formula & case & theory & remark & C_Q (e²qQ/h) of ¹⁷O [MHz] & quadrupole asymmetry parameter η \\
\hline
a-InGaZnO$_4$ model prepared by cooling at 270 K/ps & O atom (bonded to 2 Ga and 1 Zn; to 2 Ga and 2 Zn without the defect; 2.29 Å from the defect) at an O vacancy (charge +2; the missing O was bonded to 1 In, 2 Ga and 1 Zn; nearest metals Ga at 2.1 Å, In at 2.2 Å, Ga at 2.3 Å, Zn at 2.4 Å and Ga at 3.6 Å) & r2SCAN & such values missed their lab check; a learned potential made the glass & 6.23 & 0.49 \\